{"compound": "SrPtO3", "space_group": "Cmcm, no. 63", "method": "r²SCAN", "crystallographic density D_x [g/cm^3]": 8.82, "energy relative to the most stable decomposition products [meV/atom]": -8, "cohesive energy per atom [eV per atom]": 4.92}
{"compound": "Sr16Ag2Zr3Ti11O46(O2)", "space_group": "P1, no. 1", "method": "r²SCANh", "formation energy per atom [eV per atom]": -3.19}
{"compound": "Ba3SnS5", "space_group": "P4/ncc, no. 130", "method": "r²SCAN", "calculated E_gap [eV]": 2.43}
{"compound": "(C6H10N2)Br2 (11-2)", "space_group": "P-1, no. 2", "method": "r²SCAN+rVV10", "surface energy γ [J m-2]": 0.26}
{"compound": "Hf3SeS", "space_group": "I4mm, no. 107", "method": "r²SCAN+rVV10", "bulk modulus B_0 [GPa]": 88}
{"compound": "Ba18Y11BiMo6O54", "space_group": "P-1, no. 2", "method": "HSE", "bandgap calculated with spin–orbit coupling (SOC) [eV]": 1.16}
{"compound": "Mg2Sc2O5", "space_group": "Cmcm, no. 63", "method": "r²SCAN", "atomic volume [Å3/atom]": 10.4}
{"compound": "Y2MnIr5B2 (311)", "space_group": "P4/mbm, no. 127", "method": "r²SCAN", "surface energy γ [J m-2]": 1.99}
{"compound": "Cu3PO4", "space_group": "Pmn2_1, no. 31", "method": "r²SCAN+U+rVV10", "formation energy per atom [eV per atom]": -1.39}
{"compound": "Zn3W2TeO12", "space_group": "P2/c, no. 13", "method": "HSE", "formation energy per atom [eV per atom]": -1.69}
{"compound": "alpha-Mn2V2O7", "method": "r²SCAN+U", "crystallographic density D_x [g/cm^3]": 3.83, "energy relative to the most stable decomposition products [meV/atom]": -12, "experimental value": "Mn2V2O7 (thortveitite type, C2/m): density = 3.79 g/cm³ (pycnometry)"}
{"compound": "CsPb5ScO12", "space_group": "C2/m", "method": "r²SCAN+rVV10", "magnetic moment [μ_B/atom]": 0.00}